DFT results

With r2SCAN+rVV10, we obtain for the monoclinic ZnCd2Hg2Se5(10-1) surface in C2 a surface energy of 0.38 J/m².
With r2SCAN, we obtain for the (100) surface of Y6CdTl5 in Cmmm a surface energy of 0.87 J/m².
With r2SCAN+rVV10, we obtain for the tetragonal PbGa2Te(110) surface in I-42d a surface energy of 0.47 J/m².
Calculations on the trigonal Nd2Pr3N4(01-14) surface in P-3m1 with r2SCAN yield a surface energy of 0.81 J/m².
Calculations on the orthorhombic Cd4Ge2O10(010) surface in Imm2 with r2SCAN yield a surface energy of 0.74 J/m².
With r2SCAN+rVV10, we obtain for the alpha-CdSO4(100) surface in Pmn21 a surface energy of 0.64 J/m².
With r2SCAN, we obtain for the (001) surface of Sc3HfSi8 in Pmm2 a surface energy of 1.59 J/m².
With r2SCAN, we obtain for the tetragonal ordered In0.75Al0.25P(101) surface in I-42m a surface energy of 1.03 J/m².
Calculations on the rhombohedral SnSb3(0001) surface in R-3m with r2SCAN+rVV10 yield a surface energy of 0.37 J/m².
With r2SCAN, we obtain for the (10-10) surface of KBa2Nb3O9 in P-3m1 a surface energy of 1.31 J/m².
With r2SCAN, we obtain for the (103) surface of Mn3Ga2Al in P4/mmm a surface energy of 1.29 J/m².
Calculations on the tetragonal Ag6CaGe2(102) surface in P4/mmm with r2SCAN+rVV10 yield a surface energy of 1.10 J/m².
With r2SCAN+rVV10, we obtain for the rhombohedral Ag3SbTe3(0001) surface in R-3 a surface energy of 0.35 J/m².
With PBEsol, we obtain for the (001) surface of LaB2C2 in P4/mbm a surface energy of 1.55 J/m².
With r2SCAN+rVV10, we obtain for the tetragonal ZnCd2CaSe4(103) surface in I-4 a surface energy of 0.56 J/m².
Calculations on the hexagonal PrCsS2(0001) surface in P63/mmc with r2SCAN+rVV10 yield a surface energy of 0.53 J/m².
Calculations on the monoclinic CuZr2Si2(31-1) surface in C2/m with r2SCAN yield a surface energy of 1.93 J/m².
Calculations on the orthorhombic Mg2GeSiN4(210) surface in Pmn21 with r2SCAN yield a surface energy of 1.75 J/m².
With r2SCAN, we obtain for the (001) surface of Ca2(O2)Cl2 in C2/m a surface energy of 0.02 J/m².
Calculations on the orthorhombic Ag2Mg2Li(010) surface in Cmcm with r2SCAN yield a surface energy of 0.81 J/m².
With r2SCAN, we obtain for the orthorhombic Ti2HfN2(103) surface in Immm a surface energy of 1.82 J/m².
Calculations on the (111) surface of Sc2OsZn in Fm-3m with r2SCAN+rVV10 yield a surface energy of 1.86 J/m².
Calculations on the tetragonal TlSe(110) surface with r2SCAN+rVV10 yield a surface energy of 0.33 J/m².
Calculations on the ω-Hf(11-20) surface with r2SCAN yield a surface energy of 2.06 J/m².
Calculations on the tetragonal Zn4Zr3Mg(314) surface in I4/mmm with r2SCAN yield a surface energy of 1.71 J/m².
With r2SCAN, we obtain for the orthorhombic NiScGe(201) surface in Pnma (nonmagnetic calculation) a surface energy of 1.65 J/m².
Calculations on the (102) surface of MgCdBe2Se4 in I-42m with r2SCAN+rVV10 yield a surface energy of 0.53 J/m².
Calculations on the (130) surface of Pr4Mg5Ge6 in Cmc21 with r2SCAN yield a surface energy of 0.97 J/m².
With r2SCAN, we obtain for the orthorhombic Y2GeAs(101) surface in Cmcm a surface energy of 0.85 J/m².
With r2SCAN, we obtain for the orthorhombic Ag7Te2Br3(310) surface in Cmc21 a surface energy of 0.20 J/m².
With r2SCAN, we obtain for the hexagonal PdScGe(20-21) surface in P-62m a surface energy of 1.44 J/m².
With r2SCAN+rVV10, we obtain for the (100) surface of Cd3ZnS4 in P-43m a surface energy of 0.78 J/m².